## R-3c Ti2O3(01-12) on P-4m2 Si3Ge(112) [diamond structure (110)]
r2SCAN+rVV10 results
minimum atom–atom distance between film and substrate: 1.75 Å
interface dipole potential: -1.82 eV

## MgPd(110)/InVO₄(001) stack
r2SCAN+rVV10 results
minimum atom–atom distance between film and substrate: 1.98 Å
interface dipole potential: 0.02 eV

## Pm-3m HfIr3(100) on Pnnm In4Se3(100)
r2SCAN+rVV10 results
minimum atom–atom distance between film and substrate: 2.40 Å
interface dipole potential: 0.15 eV

## PtCoO₂(01-12)/cubic GaN(110) stack
r2SCAN+rVV10 results
minimum atom–atom distance between film and substrate: 1.91 Å
interface dipole potential: 0.32 eV

## YP(100)/Ba₄Ta₂O₉(10-10) stack
r2SCAN+rVV10 results
minimum atom–atom distance between film and substrate: 2.25 Å
interface dipole potential: 1.92 eV

## TaAs(101)/Y₃Al₅O₁₂(110) stack
r2SCAN+rVV10 results
minimum atom–atom distance between film and substrate: 1.84 Å

## hexagonal C(0001)/LaSF(001) stack
r2SCAN+rVV10 results
minimum atom–atom distance between film and substrate: 3.57 Å
interface dipole potential: -0.34 eV

## I4/mmm Pt2Si(112) on I-42d ZnSnP2(110)
r2SCAN+rVV10 results
minimum atom–atom distance between film and substrate: 2.32 Å
interface dipole potential: 0.74 eV

## Sb(0001)/La₂SiO₅(100) stack
r2SCAN+rVV10 results
minimum atom–atom distance between film and substrate: 2.99 Å
interface dipole potential: 0.72 eV

## Nb₃Si₂(110)/SrTiO₃(110) stack
r2SCAN+rVV10 results
minimum atom–atom distance between film and substrate: 1.67 Å
interface dipole potential: 0.72 eV

## Pm-3m ScPd3(100) on P4/nmm LaCuOSe(102)
r2SCAN+rVV10 results
minimum atom–atom distance between film and substrate: 2.01 Å
interface dipole potential: 0.94 eV

## I4/mmm Gd2BiO2(001) on Cmcm SnSe(010)
r2SCAN+rVV10 results
minimum atom–atom distance between film and substrate: 2.98 Å
interface dipole potential: 0.36 eV

## Ti₂Se(010)/Ag₂SiS₃(10-1) stack
r2SCAN+rVV10 results
minimum atom–atom distance between film and substrate: 2.31 Å
interface dipole potential: -0.96 eV

## R-3 Pd20Te7(10-11) on Pbcm CaNb2O4(010)
r2SCAN+rVV10 results
minimum atom–atom distance between film and substrate: 2.80 Å
interface dipole potential: 2.25 eV

## Pbam Ti9Se2(100) on R-3m RbLuS2(0001)
r2SCAN+rVV10 results
minimum atom–atom distance between film and substrate: 3.33 Å
interface dipole potential: 2.34 eV

## PtSb(10-10)/SrSnO₃(001) stack
r2SCAN+rVV10 results
minimum atom–atom distance between film and substrate: 1.95 Å
interface dipole potential: 0.13 eV

## V₂AlC(10-10)/CdZnTe₂(100) [zincblende (110)] stack
r2SCAN+rVV10 results
minimum atom–atom distance between film and substrate: 2.43 Å
interface dipole potential: -0.12 eV

## hexagonal NbN(10-11)/Ba₃P₄(010) stack
r2SCAN+rVV10 results
minimum atom–atom distance between film and substrate: 2.54 Å
interface dipole potential: 0.60 eV

## In(110)/AlF₃(10-14) stack
r2SCAN+rVV10 results
minimum atom–atom distance between film and substrate: 3.12 Å
interface dipole potential: -0.46 eV

## Pnma NiGe(101) on P42/mnm GeO2(110)
r2SCAN+rVV10 results
minimum atom–atom distance between film and substrate: 1.92 Å
interface dipole potential: -1.77 eV

## P63/mmc Pt2B(0001) on I-42d CuGaS2(101)
r2SCAN+rVV10 results
minimum atom–atom distance between film and substrate: 2.28 Å
interface dipole potential: 0.12 eV

## HfSiS(001)/Na₃PaF₈(001) stack
r2SCAN+rVV10 results
minimum atom–atom distance between film and substrate: 2.95 Å
interface dipole potential: 0.38 eV

## TiSi₂(010) [Cmcm]/PbClF(001) stack
r2SCAN+rVV10 results
minimum atom–atom distance between film and substrate: 2.61 Å
interface dipole potential: -0.83 eV

## Pnnm CrB4(001) on R-3m Sb2Te3(0001)
r2SCAN+rVV10 results
minimum atom–atom distance between film and substrate: 2.36 Å
interface dipole potential: 0.22 eV

## Fd-3m LaNi2(111) on P63/mmc MoSe2(0001)
r2SCAN+rVV10 results
minimum atom–atom distance between film and substrate: 2.38 Å
interface dipole potential: -1.14 eV

## Mo(110)/cubic HfO₂(111) stack
r2SCAN+rVV10 results
minimum atom–atom distance between film and substrate: 2.19 Å
interface dipole potential: 0.83 eV

## P63/mmc C(0001) on F-43m CdSe(110)
r2SCAN+rVV10 results
minimum atom–atom distance between film and substrate: 3.46 Å
interface dipole potential: -0.39 eV

## Au(111)/ScNbO₄(010) stack
r2SCAN+rVV10 results
minimum atom–atom distance between film and substrate: 2.51 Å
interface dipole potential: 0.57 eV

## HfN(100)/AlSb(110) stack
r2SCAN+rVV10 results
minimum atom–atom distance between film and substrate: 2.94 Å
interface dipole potential: -2.66 eV

## VRh₃(100)/MgGeAs₂(001) stack
r2SCAN+rVV10 results
minimum atom–atom distance between film and substrate: 2.45 Å
interface dipole potential: 0.46 eV

## PtSi(101)/Ge₂As₂Te₅(0001) stack
r2SCAN+rVV10 results
minimum atom–atom distance between film and substrate: 2.66 Å
interface dipole potential: 0.76 eV

## P213 CoSi(110) on Pm-3m CsAu(110)
r2SCAN+rVV10 results
minimum atom–atom distance between film and substrate: 2.46 Å
interface dipole potential: 2.07 eV